LaY₄Bi₅ (Immm, No. 71) | r²SCAN+rVV10 | absorption of a small sphere in water (400 to 700 nm) 11 μm²/μm³ | absorption of a small sphere in water (700 to 1350 nm) 4.2 μm²/μm³
Ba2Ni2Ag (Immm) | DFT-r2SCAN | electrons per atom (filled shells, Ba 5p) 6.0 | band centre from the Fermi level (filled shells, Ba 5p) -13.95 eV | electrons per atom (filled shells, Ni 3d) 9.1 | band centre from the Fermi level (filled shells, Ni 3d) -1.19 eV | electrons per atom (filled shells, Ag 4d) 9.8 | band centre from the Fermi level (filled shells, Ag 4d) -5.08 eV
Na₃LaSc₂Se₆ (C2/m, No. 12) | r²SCAN+rVV10 | electron mass (along b) 0.64 m_e | electron mass (at 6° from the normal to the bc plane) 0.70 m_e | electron mass (at 6° from c) 1.0 m_e
Cr3TeBr7 (P3m1) | r²SCAN+U+rVV10 | nearest neighbours (Cr–Br) 2.52 Å | nearest neighbours (Cr–Te) 2.69 Å